{"formula": "ZnCdCuO3", "sg": "P4mm", "xc": "r2SCAN+rVV10", "enthalpy of formation [eV per atom]": -0.87}
{"formula": "C3Ge3Sn2", "sg": "P3m1", "xc": "DFT (r2SCAN)", "enthalpy of formation [eV per atom]": 0.68}
{"formula": "MAX-phase CGaNb2", "xc": "DFT (r2SCAN)", "enthalpy of formation [eV per atom]": -0.64}
{"formula": "B2BaO6Zr", "sg": "R-3", "xc": "DFT (LDA)", "remark": "doubtful: it includes the strain energy of another functional's geometry", "enthalpy of formation [eV per atom]": -3.25}